a-S0.4Ge0.3Se0.3 was studied in r2SCAN+rVV10 (remark: a learned potential made the glass; this method failed its lab check; its conductivities tend to be low), where its Allen-Feldman thermal conductivity at 100 K equals 0.139 W/mK, its Allen-Feldman thermal conductivity at 150 K equals 0.152 W/mK, its Allen-Feldman thermal conductivity at 200 K equals 0.159 W/mK, its Allen-Feldman thermal conductivity at 250 K equals 0.163 W/mK, its Allen-Feldman thermal conductivity at 400 K equals 0.168 W/mK and its Allen-Feldman thermal conductivity at 500 K equals 0.169 W/mK. Within r2SCAN+rVV10, a-Zr0.9Al0.1OxNy (N/(N+O) = 0.25) (remark: a learned potential made the glass; this method failed its lab check; its conductivities tend to be low) is found to have an Allen-Feldman thermal conductivity at 600 K of 1.20 W/mK. Within r2SCAN+rVV10, a-(BaO)0.329(Bi2O3)0.133(SiO2)0.538 (remark: a learned potential made the glass; this method failed its lab check; its conductivities tend to be low) is found to have an Allen-Feldman thermal conductivity at 100 K of 0.279 W/mK, an Allen-Feldman thermal conductivity at 150 K of 0.345 W/mK, an Allen-Feldman thermal conductivity at 200 K of 0.389 W/mK, an Allen-Feldman thermal conductivity at 250 K of 0.420 W/mK, an Allen-Feldman thermal conductivity at 400 K of 0.476 W/mK and an Allen-Feldman thermal conductivity at 500 K of 0.497 W/mK. amorphous Sb39Se40Te21 was studied in r2SCAN+rVV10 (remark: a learned potential made the glass; this method failed its lab check; its conductivities tend to be low), where its Allen-Feldman thermal conductivity at 100 K equals 0.158 W/mK, its Allen-Feldman thermal conductivity at 150 K equals 0.168 W/mK, its Allen-Feldman thermal conductivity at 200 K equals 0.172 W/mK, its Allen-Feldman thermal conductivity at 250 K equals 0.173 W/mK, its Allen-Feldman thermal conductivity at 400 K equals 0.175 W/mK and its Allen-Feldman thermal conductivity at 500 K equals 0.176 W/mK. amorphous Al53Hf36Si11 oxide was studied in r2SCAN+rVV10 (remark: a learned potential made the glass; this method failed its lab check; its conductivities tend to be low), where its Allen-Feldman thermal conductivity at 600 K equals 1.08 W/mK. Within r2SCAN+rVV10, a-Ge33S11Sb26Te30 (remark: a learned potential made the glass; this method failed its lab check; its conductivities tend to be low) is found to have an Allen-Feldman thermal conductivity at 100 K of 0.153 W/mK, an Allen-Feldman thermal conductivity at 150 K of 0.160 W/mK, an Allen-Feldman thermal conductivity at 200 K of 0.163 W/mK, an Allen-Feldman thermal conductivity at 250 K of 0.164 W/mK, an Allen-Feldman thermal conductivity at 400 K of 0.166 W/mK and an Allen-Feldman thermal conductivity at 500 K of 0.166 W/mK. a-HfOxNy (N/(N+O) = 0.5) was studied in r2SCAN+rVV10 (remark: a learned potential made the glass; this method failed its lab check; its conductivities tend to be low), where its Allen-Feldman thermal conductivity at 600 K equals 0.976 W/mK. amorphous B78H22 at 1.967 g/cm³ was studied in r2SCAN+rVV10 (remark: a learned potential made the glass; the alloy has partly unmixed; this method failed its lab check; its conductivities tend to be low), where its Allen-Feldman thermal conductivity at 100 K equals 0.365 W/mK, its Allen-Feldman thermal conductivity at 150 K equals 0.579 W/mK, its Allen-Feldman thermal conductivity at 200 K equals 0.763 W/mK, its Allen-Feldman thermal conductivity at 250 K equals 0.914 W/mK, its Allen-Feldman thermal conductivity at 400 K equals 1.20 W/mK and its Allen-Feldman thermal conductivity at 500 K equals 1.30 W/mK. a-Si0.8Ca0.2O1.8 was studied in r2SCAN+rVV10 (remark: a learned potential made the glass; this method failed its lab check; its conductivities tend to be low), where its Allen-Feldman thermal conductivity at 100 K equals 0.435 W/mK, its Allen-Feldman thermal conductivity at 150 K equals 0.594 W/mK, its Allen-Feldman thermal conductivity at 200 K equals 0.703 W/mK, its Allen-Feldman thermal conductivity at 250 K equals 0.781 W/mK, its Allen-Feldman thermal conductivity at 400 K equals 0.923 W/mK and its Allen-Feldman thermal conductivity at 500 K equals 0.975 W/mK. Within r2SCAN+rVV10, a-Si0.55B0.29H0.11C0.05 (mass density 2.268 g cm⁻³) (remark: a learned potential made the glass; this method failed its lab check; its conductivities tend to be low) is found to have an Allen-Feldman thermal conductivity at 100 K of 0.395 W/mK, an Allen-Feldman thermal conductivity at 150 K of 0.534 W/mK, an Allen-Feldman thermal conductivity at 200 K of 0.617 W/mK, an Allen-Feldman thermal conductivity at 250 K of 0.668 W/mK, an Allen-Feldman thermal conductivity at 400 K of 0.737 W/mK and an Allen-Feldman thermal conductivity at 500 K of 0.756 W/mK. a-As17Ge12Sb27Se44 was studied in r2SCAN+rVV10 (remark: a learned potential made the glass; this method failed its lab check; its conductivities tend to be low), where its Allen-Feldman thermal conductivity at 600 K equals 0.151 W/mK. Within r2SCAN+rVV10, a-As6Se87Te7 (remark: a learned potential made the glass; this method failed its lab check; its conductivities tend to be low) is found to have an Allen-Feldman thermal conductivity at 600 K of 0.128 W/mK. Within r2SCAN+rVV10, amorphous In58Ga24Mg18 oxide (remark: a learned potential made the glass; this method failed its lab check; its conductivities tend to be low) is found to have an Allen-Feldman thermal conductivity at 600 K of 0.912 W/mK. a-S26Sb23Se51 was studied in r2SCAN+rVV10 (remark: a learned potential made the glass; this method failed its lab check; its conductivities tend to be low), where its Allen-Feldman thermal conductivity at 600 K equals 0.143 W/mK. a-Ge28Se36Si36 was studied in r2SCAN+rVV10 (remark: a learned potential made the glass; this method failed its lab check; its conductivities tend to be low), where its Allen-Feldman thermal conductivity at 600 K equals 0.242 W/mK. Within r2SCAN+rVV10, amorphous Si77N23 at 2.402 g/cm³ (remark: a learned potential made the glass; this method failed its lab check; its conductivities tend to be low) is found to have an Allen-Feldman thermal conductivity at 100 K of 0.423 W/mK, an Allen-Feldman thermal conductivity at 150 K of 0.583 W/mK, an Allen-Feldman thermal conductivity at 200 K of 0.679 W/mK, an Allen-Feldman thermal conductivity at 250 K of 0.738 W/mK, an Allen-Feldman thermal conductivity at 400 K of 0.820 W/mK and an Allen-Feldman thermal conductivity at 500 K of 0.843 W/mK. a-Ge33Se28Te39 was studied in r2SCAN+rVV10 (remark: a learned potential made the glass; this method failed its lab check; its conductivities tend to be low), where its Allen-Feldman thermal conductivity at 600 K equals 0.139 W/mK. a-Ge49In20Se31 was studied in r2SCAN+rVV10 (remark: a learned potential made the glass; this method failed its lab check; its conductivities tend to be low), where its Allen-Feldman thermal conductivity at 600 K equals 0.248 W/mK. Within r2SCAN+rVV10, a-SiOxNy (N/(N+O) = 0.85) (remark: a learned potential made the glass; this method failed its lab check; its conductivities tend to be low) is found to have an Allen-Feldman thermal conductivity at 100 K of 0.490 W/mK, an Allen-Feldman thermal conductivity at 150 K of 0.809 W/mK, an Allen-Feldman thermal conductivity at 200 K of 1.06 W/mK, an Allen-Feldman thermal conductivity at 250 K of 1.25 W/mK, an Allen-Feldman thermal conductivity at 400 K of 1.59 W/mK and an Allen-Feldman thermal conductivity at 500 K of 1.71 W/mK. a-In0.5Si0.3Zn0.2O1.55 was studied in r2SCAN+rVV10 (remark: a learned potential made the glass; this method failed its lab check; its conductivities tend to be low), where its Allen-Feldman thermal conductivity at 600 K equals 0.726 W/mK. Within r2SCAN+rVV10, a-La0.6Ga0.4O1.5 (remark: a learned potential made the glass; this method failed its lab check; its conductivities tend to be low) is found to have an Allen-Feldman thermal conductivity at 100 K of 0.411 W/mK, an Allen-Feldman thermal conductivity at 150 K of 0.532 W/mK, an Allen-Feldman thermal conductivity at 200 K of 0.610 W/mK, an Allen-Feldman thermal conductivity at 250 K of 0.662 W/mK, an Allen-Feldman thermal conductivity at 400 K of 0.739 W/mK and an Allen-Feldman thermal conductivity at 500 K of 0.761 W/mK. Within r2SCAN+rVV10, amorphous Si53Al47 oxynitride with 37% N (remark: a learned potential made the glass; this method failed its lab check; its conductivities tend to be low) is found to have an Allen-Feldman thermal conductivity at 600 K of 1.57 W/mK. a-B55C45 (mass density 1.719 g cm⁻³) was studied in r2SCAN+rVV10 (remark: a learned potential made the glass; this method failed its lab check; its conductivities tend to be low), where its Allen-Feldman thermal conductivity at 100 K equals 0.383 W/mK, its Allen-Feldman thermal conductivity at 150 K equals 0.661 W/mK, its Allen-Feldman thermal conductivity at 200 K equals 0.921 W/mK, its Allen-Feldman thermal conductivity at 250 K equals 1.14 W/mK, its Allen-Feldman thermal conductivity at 400 K equals 1.56 W/mK and its Allen-Feldman thermal conductivity at 500 K equals 1.72 W/mK. a-La0.53Hf0.23Zr0.17Si0.07O1.735 was studied in r2SCAN+rVV10 (remark: a learned potential made the glass; this method failed its lab check; its conductivities tend to be low), where its Allen-Feldman thermal conductivity at 600 K equals 0.819 W/mK. Within r2SCAN+rVV10, a-Ga12Ge24Se64 (remark: a learned potential made the glass; this method failed its lab check; its conductivities tend to be low) is found to have an Allen-Feldman thermal conductivity at 600 K of 0.179 W/mK. Within r2SCAN+rVV10, a-Si0.5Mg0.27Al0.23O1.615 (remark: a learned potential made the glass; this method failed its lab check; its conductivities tend to be low) is found to have an Allen-Feldman thermal conductivity at 600 K of 1.27 W/mK. Within r2SCAN+rVV10, amorphous Zn67Ga26In7 oxide (remark: a learned potential made the glass; this method failed its lab check; its conductivities tend to be low) is found to have an Allen-Feldman thermal conductivity at 100 K of 0.466 W/mK, an Allen-Feldman thermal conductivity at 150 K of 0.592 W/mK, an Allen-Feldman thermal conductivity at 200 K of 0.673 W/mK, an Allen-Feldman thermal conductivity at 250 K of 0.728 W/mK, an Allen-Feldman thermal conductivity at 400 K of 0.810 W/mK and an Allen-Feldman thermal conductivity at 500 K of 0.835 W/mK. Within r2SCAN+rVV10, amorphous Si12Te88 (remark: a learned potential made the glass; this method failed its lab check; its conductivities tend to be low) is found to have an Allen-Feldman thermal conductivity at 100 K of 0.114 W/mK, an Allen-Feldman thermal conductivity at 150 K of 0.118 W/mK, an Allen-Feldman thermal conductivity at 200 K of 0.119 W/mK, an Allen-Feldman thermal conductivity at 250 K of 0.120 W/mK, an Allen-Feldman thermal conductivity at 400 K of 0.121 W/mK and an Allen-Feldman thermal conductivity at 500 K of 0.121 W/mK. amorphous As34In9Se57 was studied in r2SCAN+rVV10 (remark: a learned potential made the glass; this method failed its lab check; its conductivities tend to be low), where its Allen-Feldman thermal conductivity at 100 K equals 0.140 W/mK, its Allen-Feldman thermal conductivity at 150 K equals 0.149 W/mK, its Allen-Feldman thermal conductivity at 200 K equals 0.153 W/mK, its Allen-Feldman thermal conductivity at 250 K equals 0.155 W/mK, its Allen-Feldman thermal conductivity at 400 K equals 0.157 W/mK and its Allen-Feldman thermal conductivity at 500 K equals 0.158 W/mK. Within r2SCAN+rVV10, a-Hf0.83Zr0.17O2 (remark: a learned potential made the glass; this method failed its lab check; its conductivities tend to be low) is found to have an Allen-Feldman thermal conductivity at 600 K of 1.02 W/mK. Within r2SCAN+rVV10, a-Sn0.42Ga0.29In0.15Zn0.14O1.64 (remark: a learned potential made the glass; this method failed its lab check; its conductivities tend to be low) is found to have an Allen-Feldman thermal conductivity at 600 K of 0.957 W/mK. Within r2SCAN+rVV10, a-Al0.82Si0.18O1.59 (remark: a learned potential made the glass; this method failed its lab check; its conductivities tend to be low) is found to have an Allen-Feldman thermal conductivity at 600 K of 1.71 W/mK.